When ordered WReS2.5Te1.5 [P3m1] (-2% biaxial strain in the (0001) plane) is calculated with rev-vdW-DF2, the volume is 19.4 Å³/atom. When Zr2CoNi3Ge3 (zirconium cobalt nickel germanide) [Amm2] (+1% biaxial strain in the (001) plane) is calculated with DFT-r2SCAN, the volume is 14.3 Å³/atom. We ran DFT-r2SCAN on Co6Li2CdSi3 (cobalt lithium cadmium silicide) [Cmmm] and found that its volume is 11.3 Å³/atom. When NaCdI3 (sodium cadmium iodide) [R-3] (+1% biaxial strain in the (0001) plane) is calculated with DFT-HSE06, the volume is 37.6 Å³/atom.